Simulation summary

DFT-HSE06 run on wurtzite GaN in P6_3mc, #186, (Li_Ga–H_i) defect complex, charge +1, spin 1, about Cs symmetry, nucleus: Ga with 4 N at 1.93 to 1.95 Å, 1.95 Å from the atom with the most spin, mean of 2 alike, the higher in isotropic coupling's size of 2 such (remark: the isotropic part lacks core polarization) finished: ⁶⁹Ga A-tensor eigenvalue of least magnitude = -54.6 MHz, gallium-69 hyperfine parameter along the principal axis of second-strongest coupling = -57.6 MHz, largest-magnitude principal value of the ⁶⁹Ga hyperfine tensor = -58.1 MHz